## CuCl adsorbed on Al/Cu-terminated θ-CuAl2(101)
rev-vdW-DF2 results
closest Cu(ads)–Al(surf) contact: 2.42 Å
minimum Cu(ads)-Cu(surf) bond distance: 2.51 Å
closest Cl(ads)–Al(surf) contact: 2.28 Å
intramolecular Cu–Cl bond length of the adsorbed species: 2.37 Å